First-principles data

Task: estimate the HSE06 result for MgSc2Cu (space group #123).
Answer: elastic constant C13 42.03 GPa, elastic constant C33 93.42 GPa, elastic constant C44 60.23 GPa, Poisson's ratio (Hill average) 0.234, longitudinal speed of sound in a polycrystal 5.734 km/s and transverse speed of sound in a polycrystal 3.377 km/s

Task: estimate the rev-vdW-DF2 result for SiSbH (space group P3m1).
Answer: elastic constant C13 5.83 GPa, elastic constant C33 15.49 GPa, elastic constant C44 7.29 GPa and Poisson's ratio (Hill average) 0.200

Task: estimate the rVV10 result for HfVS2Te2 (space group #187).
Answer: elastic constant C13 15.98 GPa, elastic constant C33 40.07 GPa, elastic constant C44 6.63 GPa, largest spin moment on one atom 0.986 μB and Poisson's ratio (Hill average) 0.313

Task: estimate the HSE06 result for BaMn2SbAs (space group I4mm) (remark: not the ground state; doubtful: it relaxed to a cell whose proportions differ from the given one's by over 8%).
Answer: elastic constant C13 23.72 GPa, elastic constant C33 52.85 GPa, elastic constant C44 10.65 GPa, largest spin moment on one atom 4.566 μB, Poisson's ratio (Hill average) 0.297 and longitudinal speed of sound in a polycrystal 3.430 km/s

Q: What does PBEsol give for ScRhPd2 (space group #123)?
A: The elastic constant C13 is 149.3 GPa, the elastic constant C33 is 252.0 GPa, the elastic constant C44 is 104.8 GPa, the Poisson's ratio (Hill average) is 0.314, the longitudinal speed of sound in a polycrystal is 5.348 km/s and the transverse speed of sound in a polycrystal is 2.783 km/s.

Task: estimate the rVV10 result for MgAcSnBr (space group #166).
Answer: elastic constant C13 29.40 GPa, elastic constant C33 35.64 GPa, elastic constant C44 24.22 GPa and Poisson's ratio (Hill average) 0.283

Task: estimate the PBEsol result for KCu3Se2 (space group #164).
Answer: elastic constant C13 13.55 GPa, elastic constant C33 17.77 GPa, elastic constant C44 16.33 GPa, Poisson's ratio (Hill average) 0.252, longitudinal speed of sound in a polycrystal 2.804 km/s and transverse speed of sound in a polycrystal 1.614 km/s

Q: What does PBEsol give for MoIrNiZn (space group #119)?
A: The elastic constant C13 is 220.8 GPa, the elastic constant C33 is 372.8 GPa, the elastic constant C44 is 98.21 GPa, the Drude plasma energy (mean over directions) is 3.949 eV, the Drude plasma energy (in the basal plane) is 4.374 eV and the Drude plasma energy (along c) is 2.918 eV.